DFT results

formula	case	theory	remark	isotropic HFCC of titanium-47 [MHz]	⁴⁷Ti anisotropic hyperfine coupling b (A∥ = a + 2b) [MHz]
anatase (TiO2)	nickel on the titanium site, charge +1, spin 1/2, about Cs symmetry, nucleus: Ti with 6 O at 1.87 to 2.39 Å, 2.39 Å from the atom with the most spin	DD-PBE0 on HSE06 geometries	hardly checked against measurements for such a metal; a lower, rearranged state exists	1.27	0.02